DFT results

Formula, Symmetry, Case, Functional, "Distance from the Ga atom to its nearest neighbour, S (charge +1) [Å]", Displacement of the Ga atom from the lattice site (charge +1) [Å]
galena (PbS), Fm3̄m, Ga incorporated on the Pb sublattice, r²SCAN+rVV10, 2.30, 0.68